DFT results

Crystal & Symmetry & Case & Theory & Result \\
\hline
PdMoTiZr & F-43m & neutral missing titanium atom (V(Ti)), supercell size: 32 atoms & DFT-r2SCAN & average DOS within approximately ±0.4 eV of the Fermi level 0.662 states/eV per atom \\
AlGaSc & - & slab model of the (001) surface, roughly 8 angstroms thick, using the ordered phase's crystallographic axes & DFT-r2SCAN & computed band-gap energy 0.00 eV \\